Relaxed structures from a DFT study of Mg on Ga's site at the Ga core of the 30° Shockley partial in GaP (F-43m)

They can include metastable forms and reference structures, such as a clean host or a free molecule. Learned potentials proposed many of the starting structures, and made any amorphous part.

The defect in the dipole's cell (Ga287MgP288, charge +1), relaxed in r2SCAN:
576
Lattice="20.6184 -18.908 0.9328 19.5518 18.908 -0.8187 0 0 15.4207" pbc="T T T"
P 12.016 9.043 -0.347
Ga 27.62 9.829 -0.27
P 16.534 5.893 -0.173
Ga 25.435 6.68 -0.191
P 18.738 9.033 -0.157
P 25.41 9.033 -0.197
Ga 14.261 9.827 -0.225
P 14.281 12.189 -0.207
P 21.072 2.741 -0.057
Ga 16.598 3.539 -0.106
Ga 23.283 3.532 -0.082
P 23.223 5.888 -0.137
Ga 18.763 6.676 -0.14
Ga 20.963 9.817 -0.15
P 20.967 12.175 -0.121
Ga 16.52 12.973 -0.131
Ga 23.186 12.96 -0.146
P 23.212 15.318 -0.076
P 16.582 15.337 -0.048
Ga 18.822 16.127 -0.024
P 12.472 -0.442 0.142
P 18.975 -0.399 0.072
Ga 14.628 0.397 0.056
Ga 21.191 0.384 0.061
Ga 25.829 -2.762 0.235
P 30.293 -3.499 0.322
Ga 12.494 -2.806 0.277
Ga 10.315 -6.055 0.45
Ga 30.37 -5.857 0.458
P 10.346 -3.742 0.456
P 8.071 -6.739 0.572
Ga 5.863 -2.79 0.686
Mg 32.644 -2.775 0.785
P 5.904 -0.413 0.821
Ga 3.755 0.422 0.924
P 39.625 -0.409 1.061
Ga 37.419 0.394 1.117
P 32.993 -0.323 1.171
P 4.058 2.77 1.151
Ga 6.329 3.539 1.217
P 6.385 5.901 1.317
Ga 33.222 3.649 1.403
Ga 31.003 0.681 1.525
P 33.212 5.985 1.464
Ga 8.64 6.658 1.5
P 9.213 -0.601 1.615
P 10.986 2.696 1.625
P 30.982 2.962 1.601
Ga 28.76 6.728 1.623
P 28.748 9.072 1.639
Ga 10.896 9.864 1.553
Ga 13.214 3.53 1.734
P 13.162 5.89 1.658
P 26.56 5.911 1.732
Ga 15.401 6.675 1.739
P 15.386 9.035 1.715
Ga 24.296 9.815 1.738
P 17.725 2.745 1.845
Ga 26.598 3.558 1.773
P 19.884 5.888 1.796
Ga 22.104 6.674 1.788
P 22.078 9.03 1.774
Ga 17.619 9.82 1.768
P 17.636 12.182 1.797
P 24.294 12.17 1.763
Ga 19.865 12.968 1.817
P 24.406 2.745 1.852
Ga 19.947 3.531 1.856
P 19.919 15.33 1.894
Ga 22.144 16.128 1.878
P 15.653 -0.399 2.036
P 22.343 -0.404 1.991
P 29.01 -0.379 1.97
Ga 11.305 0.374 1.995
Ga 17.864 0.391 1.997
Ga 24.556 0.389 1.964
P 18.01 -16.14 2.111
Ga 20.238 -15.343 2.083
P 20.236 -3.542 2.112
Ga 15.779 -2.756 2.134
Ga 22.46 -2.762 2.117
P 20.298 -12.981 2.16
Ga 15.883 -12.161 2.212
Ga 22.531 -12.198 2.172
P 15.873 -9.811 2.241
P 22.551 -9.834 2.202
Ga 24.788 -9.056 2.246
Ga 18.096 -9.035 2.2
P 18.07 -6.679 2.187
P 24.78 -6.689 2.222
Ga 20.295 -5.9 2.173
P 13.573 -3.559 2.222
P 26.966 -3.532 2.215
Ga 29.215 -2.766 2.227
Ga 13.613 -5.916 2.262
Ga 27.02 -5.906 2.287
Ga 9.19 -2.888 2.306
P 29.28 -9.87 2.39
Ga 11.419 -9.066 2.369
P 11.404 -6.72 2.398
P 31.534 -6.661 2.427
Ga 6.955 -5.959 2.51
P 6.975 -3.608 2.56
Ga 7.211 0.39 2.628
Ga 33.8 -5.907 2.66
P 33.892 -3.564 2.783
Ga 36.104 -2.794 2.847
P 2.728 -0.41 2.857
Ga 0.531 0.402 2.91
P 36.27 -0.407 3.025
Ga 34.108 0.498 3.089
P 7.499 2.708 3.132
P 34.259 2.839 3.328
Ga 32.107 6.732 3.419
Ga 9.78 3.442 3.478
P 9.775 5.831 3.459
P 29.876 5.992 3.549
P 12.016 9.04 3.508
Ga 29.845 3.665 3.558
Ga 12.013 6.661 3.56
Ga 14.263 9.813 3.636
Ga 27.629 9.84 3.578
P 14.351 2.74 3.704
P 27.699 2.782 3.719
P 16.529 5.885 3.682
P 23.228 5.892 3.714
Ga 18.76 6.671 3.716
Ga 25.438 6.689 3.664
P 18.741 9.031 3.697
P 25.416 9.043 3.655
Ga 20.967 9.818 3.705
P 14.285 12.174 3.659
P 20.98 12.18 3.732
Ga 16.522 12.967 3.728
Ga 23.203 12.97 3.707
P 21.075 2.743 3.793
Ga 16.589 3.527 3.752
Ga 23.284 3.536 3.771
P 16.604 15.332 3.825
P 23.258 15.334 3.775
Ga 18.831 16.126 3.842
P 19.008 -0.403 3.915
P 25.663 -0.406 3.925
Ga 14.476 0.392 3.933
Ga 21.213 0.387 3.9
Ga 27.846 0.437 3.867
P 21.333 -16.139 4.004
Ga 23.573 -15.342 4.018
Ga 19.115 -2.76 4.029
P 12.232 -0.417 4.039
Ga 16.938 -15.317 4.058
P 16.971 -12.96 4.128
P 23.641 -12.982 4.103
Ga 19.197 -12.182 4.096
P 19.204 -9.823 4.126
Ga 21.433 -9.045 4.126
P 21.414 -6.684 4.11
Ga 16.955 -5.903 4.116
Ga 23.647 -5.909 4.135
P 16.902 -3.547 4.058
P 23.587 -3.546 4.07
Ga 12.44 -2.769 4.136
Ga 25.817 -2.768 4.107
Ga 25.885 -12.204 4.167
P 25.915 -9.837 4.187
Ga 14.762 -9.044 4.181
P 14.738 -6.693 4.174
P 28.169 -6.677 4.243
P 30.437 -3.469 4.242
P 12.546 -9.838 4.265
Ga 28.16 -9.057 4.291
Ga 10.26 -5.896 4.313
Ga 30.416 -5.864 4.328
P 10.222 -3.508 4.325
P 8.062 -6.717 4.425
Ga 5.936 -2.79 4.534
Ga 32.736 -2.789 4.65
P 6.184 -0.423 4.63
Ga 3.937 0.395 4.746
P 39.564 -0.408 4.919
P 32.955 -0.396 4.985
Ga 37.364 0.406 4.974
P 4.089 2.758 4.996
Ga 6.347 3.529 5.057
P 6.395 5.895 5.161
Ga 33.212 3.653 5.291
P 33.205 5.986 5.34
Ga 8.645 6.657 5.348
Ga 10.898 9.851 5.412
Ga 30.975 0.637 5.457
P 10.944 2.671 5.505
P 30.984 2.925 5.476
P 13.151 5.872 5.518
Ga 28.75 6.739 5.492
P 28.743 9.08 5.491
Ga 13.194 3.504 5.599
P 19.886 5.886 5.649
P 26.551 5.915 5.589
Ga 15.395 6.659 5.596
Ga 22.106 6.671 5.642
P 15.388 9.02 5.571
P 22.079 9.026 5.628
Ga 17.622 9.812 5.622
Ga 24.296 9.81 5.593
P 17.642 12.174 5.648
P 24.29 12.164 5.623
P 17.731 2.743 5.695
P 24.391 2.746 5.708
Ga 19.95 3.53 5.709
Ga 26.581 3.563 5.65
Ga 19.872 12.965 5.668
P 19.937 15.328 5.744
Ga 22.159 16.134 5.721
P 15.674 -0.406 5.832
P 22.312 -0.408 5.848
P 28.973 -0.394 5.843
Ga 17.878 0.389 5.816
Ga 24.513 0.39 5.828
Ga 20.232 -15.339 5.941
P 18.001 -16.136 5.973
P 20.294 -12.978 6.016
Ga 22.527 -12.191 6.029
P 18.066 -6.681 6.048
Ga 20.29 -5.903 6.032
P 13.575 -3.565 6.043
P 20.228 -3.545 5.972
Ga 15.779 -2.762 5.972
Ga 22.449 -2.765 5.977
Ga 11.177 0.364 6.045
Ga 15.879 -12.165 6.075
P 15.87 -9.814 6.103
P 22.551 -9.83 6.057
Ga 24.789 -9.053 6.103
Ga 18.093 -9.038 6.06
P 24.783 -6.688 6.078
Ga 13.616 -5.921 6.101
Ga 27.023 -5.907 6.148
P 26.987 -3.535 6.065
Ga 29.239 -2.764 6.119
P 29.282 -9.87 6.244
Ga 11.418 -9.071 6.192
P 11.406 -6.726 6.188
P 31.533 -6.675 6.299
Ga 6.95 -5.97 6.377
Ga 9.159 -2.885 6.374
Ga 33.785 -5.916 6.503
P 6.953 -3.624 6.452
P 33.822 -3.541 6.611
P 2.756 -0.402 6.644
Ga 36.09 -2.778 6.677
Ga 0.55 0.403 6.712
Ga 7.083 0.408 6.681
P 36.236 -0.403 6.889
Ga 34.038 0.437 7.016
P 7.462 2.736 7.008
P 9.157 -0.595 7.061
P 34.238 2.796 7.192
Ga 9.757 3.462 7.346
P 9.767 5.844 7.317
Ga 32.088 6.75 7.289
Ga 29.851 3.643 7.447
P 29.866 5.983 7.4
Ga 12.012 6.661 7.417
P 12.017 9.038 7.366
Ga 27.619 9.83 7.435
P 16.538 5.885 7.536
Ga 25.432 6.681 7.527
P 25.409 9.034 7.513
Ga 14.263 9.816 7.481
P 14.287 12.184 7.499
P 14.375 2.739 7.557
P 27.691 2.777 7.57
Ga 16.601 3.532 7.603
Ga 23.278 3.532 7.634
P 23.221 5.888 7.572
Ga 18.766 6.671 7.57
P 18.743 9.028 7.552
Ga 20.968 9.813 7.56
P 20.973 12.172 7.588
Ga 16.53 12.965 7.575
Ga 23.191 12.958 7.563
P 23.221 15.317 7.633
Ga 27.804 0.427 7.73
P 21.068 2.74 7.652
P 16.593 15.33 7.655
Ga 18.835 16.129 7.682
P 21.341 -16.14 7.85
P 18.97 -0.401 7.777
P 25.625 -0.407 7.764
Ga 14.63 0.395 7.766
Ga 21.184 0.384 7.762
Ga 16.914 -15.335 7.92
Ga 23.582 -15.345 7.861
P 23.644 -12.985 7.949
P 23.589 -3.551 7.919
P 16.882 -3.542 7.914
Ga 19.097 -2.757 7.884
P 12.474 -0.443 7.852
P 16.962 -12.975 7.988
Ga 19.189 -12.191 7.954
Ga 25.89 -12.215 8.017
P 19.202 -9.831 7.982
P 25.916 -9.845 8.041
Ga 14.75 -9.039 8.04
Ga 21.431 -9.05 7.982
P 14.723 -6.684 8.032
P 21.413 -6.69 7.964
Ga 16.942 -5.9 7.973
Ga 23.644 -5.912 7.99
Ga 12.494 -2.807 7.988
Ga 25.819 -2.765 7.958
P 12.525 -9.809 8.124
Ga 28.16 -9.062 8.148
P 28.167 -6.681 8.103
P 30.426 -3.471 8.119
Ga 10.315 -6.055 8.159
Ga 30.411 -5.863 8.196
P 10.347 -3.742 8.165
P 8.07 -6.738 8.279
Ga 5.869 -2.79 8.395
Ga 32.699 -2.715 8.524
P 5.906 -0.414 8.528
Ga 3.757 0.423 8.63
P 39.622 -0.406 8.752
Ga 37.415 0.397 8.808
P 32.85 -0.356 8.907
P 4.06 2.77 8.86
Ga 6.33 3.539 8.927
P 6.385 5.9 9.028
Ga 33.164 3.618 9.153
P 33.2 5.963 9.187
Ga 8.64 6.655 9.21
P 9.213 -0.602 9.325
P 10.986 2.694 9.335
P 30.953 2.891 9.336
Ga 28.747 6.747 9.34
P 28.741 9.087 9.347
Ga 10.897 9.848 9.27
Ga 13.215 3.526 9.444
P 13.163 5.886 9.369
P 26.553 5.909 9.446
Ga 15.404 6.665 9.445
P 15.392 9.023 9.415
Ga 26.597 3.551 9.517
P 19.885 5.886 9.508
Ga 22.105 6.672 9.501
P 22.079 9.029 9.486
Ga 17.624 9.815 9.475
Ga 24.297 9.815 9.45
P 17.642 12.176 9.502
P 24.295 12.17 9.475
Ga 19.87 12.965 9.524
P 28.882 -0.402 9.642
P 17.726 2.743 9.557
P 24.398 2.746 9.566
Ga 19.948 3.529 9.57
P 19.929 15.327 9.596
Ga 22.151 16.128 9.584
P 15.656 -0.399 9.747
P 22.311 -0.409 9.7
Ga 11.306 0.373 9.705
Ga 17.868 0.39 9.709
Ga 24.512 0.388 9.683
P 18.008 -16.143 9.821
Ga 20.236 -15.345 9.791
P 20.224 -3.547 9.818
Ga 15.778 -2.756 9.845
Ga 22.443 -2.767 9.823
P 20.296 -12.984 9.87
Ga 15.867 -12.174 9.929
Ga 22.529 -12.2 9.882
P 22.548 -9.839 9.912
Ga 18.089 -9.042 9.911
P 18.064 -6.685 9.897
P 24.774 -6.697 9.932
Ga 20.287 -5.905 9.882
P 13.573 -3.558 9.933
P 26.965 -3.546 9.918
P 15.867 -9.821 9.953
Ga 24.785 -9.06 9.957
Ga 13.613 -5.915 9.973
Ga 27.011 -5.911 10.004
Ga 9.191 -2.888 10.017
Ga 29.2 -2.735 9.971
Ga 30.934 0.628 9.953
P 29.28 -9.872 10.103
Ga 11.416 -9.061 10.083
P 11.403 -6.716 10.109
P 31.535 -6.679 10.155
Ga 6.956 -5.959 10.22
P 6.976 -3.608 10.271
Ga 7.209 0.389 10.338
Ga 33.791 -5.924 10.35
P 33.84 -3.556 10.413
Ga 36.107 -2.787 10.525
P 2.728 -0.41 10.56
Ga 0.53 0.401 10.61
P 36.328 -0.421 10.721
Ga 34.14 0.365 10.813
P 7.498 2.706 10.843
P 34.249 2.757 11.025
Ga 32.095 6.738 11.132
Ga 9.779 3.44 11.188
P 9.774 5.828 11.169
P 12.016 9.032 11.221
Ga 29.88 3.702 11.274
P 29.859 6.024 11.256
Ga 12.013 6.656 11.271
Ga 14.265 9.802 11.327
Ga 27.627 9.845 11.291
P 14.292 12.157 11.339
P 14.352 2.741 11.415
P 27.725 2.758 11.425
P 16.529 5.886 11.394
P 23.228 5.891 11.429
Ga 18.76 6.672 11.427
Ga 25.439 6.689 11.378
P 18.74 9.032 11.409
P 25.415 9.044 11.369
Ga 20.967 9.819 11.416
P 20.979 12.181 11.444
Ga 16.524 12.962 11.43
Ga 23.202 12.97 11.419
P 21.076 2.742 11.509
Ga 16.589 3.527 11.464
Ga 23.285 3.533 11.488
P 16.6 15.324 11.508
P 23.256 15.335 11.487
Ga 18.828 16.122 11.534
P 19.008 -0.403 11.633
P 25.605 -0.411 11.635
Ga 14.478 0.392 11.645
Ga 21.213 0.386 11.623
Ga 27.796 0.377 11.582
P 21.333 -16.14 11.711
Ga 23.573 -15.344 11.726
Ga 19.114 -2.76 11.741
Ga 16.908 -15.343 11.766
P 16.963 -12.98 11.837
P 23.641 -12.984 11.812
Ga 19.187 -12.194 11.806
P 19.198 -9.833 11.835
Ga 21.426 -9.052 11.835
P 21.405 -6.693 11.818
Ga 16.955 -5.903 11.827
Ga 23.635 -5.917 11.843
P 23.565 -3.557 11.768
P 16.901 -3.547 11.769
Ga 12.441 -2.768 11.848
Ga 25.785 -2.769 11.799
P 12.234 -0.416 11.75
Ga 25.884 -12.206 11.878
P 25.914 -9.839 11.897
Ga 14.761 -9.042 11.892
P 14.739 -6.691 11.884
P 12.546 -9.832 11.975
Ga 28.16 -9.056 12.004
P 28.17 -6.677 11.954
Ga 10.259 -5.893 12.025
Ga 30.413 -5.846 12.046
P 10.222 -3.505 12.037
P 30.435 -3.453 11.953
P 8.06 -6.712 12.137
Ga 5.934 -2.791 12.246
P 6.18 -0.424 12.341
Ga 32.753 -2.773 12.358
Ga 3.93 0.394 12.456
Ga 31.015 0.61 12.453
P 39.586 -0.414 12.626
Ga 37.393 0.396 12.688
P 4.086 2.756 12.707
P 33.066 -0.427 12.76
Ga 6.345 3.527 12.767
P 6.393 5.892 12.871
Ga 33.192 3.631 12.968
P 33.21 5.973 13.034
P 30.999 2.868 13.141
Ga 8.643 6.655 13.057
Ga 10.893 9.856 13.119
P 10.944 2.671 13.215
P 13.151 5.872 13.23
Ga 28.747 6.754 13.198
P 28.742 9.091 13.206
Ga 13.194 3.505 13.31
Ga 26.602 3.551 13.334
P 26.556 5.91 13.299
Ga 15.393 6.666 13.306
P 15.382 9.028 13.278
P 22.077 9.028 13.341
Ga 17.617 9.817 13.332
Ga 24.295 9.812 13.305
P 24.288 12.165 13.336
P 17.731 2.745 13.409
P 24.404 2.745 13.422
Ga 19.95 3.531 13.422
P 19.886 5.888 13.362
Ga 22.106 6.672 13.354
P 17.636 12.179 13.361
Ga 19.866 12.968 13.378
Ga 22.148 16.133 13.431
P 15.675 -0.404 13.545
P 29.069 -0.359 13.472
Ga 17.88 0.391 13.532
P 19.923 15.33 13.451
Ga 20.23 -15.342 13.647
P 22.319 -0.407 13.575
Ga 24.524 0.387 13.555
P 18.005 -16.142 13.675
P 20.293 -12.981 13.725
Ga 22.525 -12.194 13.738
Ga 20.291 -5.903 13.742
P 20.23 -3.545 13.684
P 26.945 -3.536 13.741
Ga 15.781 -2.76 13.685
Ga 22.452 -2.765 13.686
Ga 15.876 -12.168 13.779
P 15.871 -9.815 13.811
P 22.547 -9.833 13.766
Ga 24.784 -9.057 13.812
Ga 18.093 -9.038 13.769
P 18.067 -6.681 13.758
P 24.774 -6.693 13.784
Ga 13.618 -5.918 13.812
P 13.577 -3.562 13.754
Ga 29.17 -2.723 13.785
Ga 11.176 0.365 13.755
Ga 11.418 -9.065 13.9
P 11.407 -6.721 13.899
Ga 27.011 -5.905 13.85
P 29.28 -9.875 13.955
P 31.535 -6.676 14.004
Ga 6.949 -5.97 14.091
Ga 9.157 -2.885 14.086
Ga 33.804 -5.934 14.183
P 6.95 -3.624 14.165
P 33.87 -3.611 14.229
Ga 36.085 -2.801 14.367
P 2.754 -0.403 14.359
Ga 0.547 0.4 14.431
Ga 7.079 0.408 14.392
P 36.3 -0.422 14.607
Ga 34.131 0.45 14.682
P 7.46 2.735 14.719
P 9.155 -0.594 14.771
P 34.265 2.812 14.868
P 9.766 5.844 15.027
Ga 32.098 6.753 14.975
Ga 9.756 3.463 15.057
Ga 29.88 3.643 15.06
P 29.879 5.983 15.096
Ga 12.01 6.666 15.127
P 14.374 2.741 15.268
P 27.72 2.781 15.271
Ga 27.904 0.431 15.368
P 25.7 -0.399 15.479
P 21.336 -16.142 15.56
Ga 16.931 -15.324 15.621
Ga 23.577 -15.349 15.572
P 16.887 -3.54 15.626
P 23.596 -3.544 15.631
Ga 19.104 -2.756 15.597
P 16.973 -12.966 15.692
P 23.64 -12.99 15.659
Ga 19.196 -12.184 15.662
Ga 25.884 -12.221 15.727
P 25.906 -9.855 15.749
P 19.207 -9.825 15.691
Ga 14.754 -9.036 15.746
Ga 21.435 -9.045 15.692
P 14.726 -6.681 15.741
P 21.418 -6.685 15.675
Ga 16.946 -5.897 15.683
Ga 23.649 -5.907 15.699
P 12.529 -9.806 15.829
P 28.145 -6.705 15.804
Ga 28.146 -9.074 15.856
